DFT results

formula, space group, system, method, "Q_Bader(Er), q = 0 [e]"
ZnInGaO4, R3m, Er on Ga's site, r2SCAN, 2.14